Calculations on a LiPb(11-20) (R-3m)/zinc orthostannate (010) (Imma) [spinel (110)] stack with r2SCAN+rVV10 yield a minimum interfacial distance of 1.79 Å and an interfacial dipole shift of -0.44 eV. Calculations on a rhodium monotelluride (10-10) (P63/mmc)/cadmium sulfide (110) (F-43m) stack with r2SCAN+rVV10 yield a minimum interfacial distance of 2.53 Å and an interfacial dipole shift of -0.06 eV.